Computed values

r²SCAN with spin–orbit coupling + Boltzmann transport with a constant mean free path run on La2MgNi2 (P4/mbm), r2SCAN structure (remark: the same calculation in r2SCAN missed its lab check) finished: ordinary Hall effect (OHE) coefficient in a weak a-axis magnetic field at 295 K (negative for electrons) = -1.09 ×10⁻¹⁰ m³/C, normal Hall coefficient at 295 K in a weak magnetic field parallel to c (negative for n-type conduction) = -1.15 ×10⁻¹⁰ m³/C, orientation-averaged normal Hall coefficient at 295 K (low field, negative for n-type conduction) = -1.11 ×10⁻¹⁰ m³/C
a collision-limit estimate on PBE0-D3(BJ) run on gas-phase reaction AlMe2Cl(OMe2) → AlMe2Cl + Me2O (remark: not checked against measurements) finished: log10 of the upper limit to the high-pressure-limit rate constant (s⁻¹) at 200 °C = 8.2, log10 of the upper limit to the high-pressure-limit rate constant (s⁻¹) at 300 °C = 9.9, log10 of the upper limit to the high-pressure-limit rate constant (s⁻¹) at 400 °C = 11.1
rev-vdW-DF2//r²SCAN+rVV10 run on fluorinated w-ZnO(10-10) (11.9 F/nm²), reaction Zn(HCOO)* + F* → Zn vacancy + ZnF(HCOO)(g) at a top Zn atom (originally bonded to 4 F and 1 O), 1.34 nm² supercell (remark: not checked against measurements; the surface is metastable, as it has a lower form) finished: energy to desorb the etch product = 2.24 eV
r²SCAN run on a-InGaZnO (In:Ga:Zn = 3:1:1), O atom (bonded to 3 In and 1 Zn; 2.85 Å from the defect) at an O vacancy holding one H (charge +1; as H on metal; the missing O was bonded to 2 In and 1 Zn; nearest metals In at 1.9 Å, In at 2.2 Å, Zn at 3.0 Å, Ga at 3.2 Å and In at 3.7 Å) (remark: such values missed their lab check; a learned potential made the glass; includes a lasting rearrangement of the glass) finished: ¹⁷O quadrupole coupling C_Q (eQV_zz/h) = 3.03 MHz, asymmetry parameter η of the electric field gradient tensor = 0.85